Calculated properties

gas-phase dissociative electron attachment e⁻ + Rh(acac)(C2H4)2 → Rh(C2H4)2 + acac⁻, acac: acetylacetonato; B2GP-PLYP-D3(BJ)//ωB97X-D3(BJ) (remark: not checked against measurements); thermodynamic energy threshold E_thr at 0 K: 1.15 eV
electron-impact ion-pair formation from gas-phase BF(NH₂) giving B(NH₂)⁺ and F⁻; ωB97M-V//ωB97X-D3(BJ) (remark: not checked against measurements); thermodynamic energy threshold E_thr at 0 K: 11.15 eV
gas-phase dissociative ionization e⁻ + MoCp(OMe)2 → Mo(OMe)2 + Cp⁺ + 2 e⁻; B2GP-PLYP-D3(BJ)//ωB97X-D3(BJ) (remark: not checked against measurements; a ground state's spin is unsure); thermodynamic energy threshold E_thr at 0 K: 11.90 eV
electron-impact ion-pair formation of As⁺ and S⁻ from gas-phase AsS; B2GP-PLYP-D3(BJ)//ωB97X-D3(BJ) (remark: not checked against measurements; an atom's spin-orbit lowering may be too small); thermodynamic energy threshold E_thr at 0 K: 11.60 eV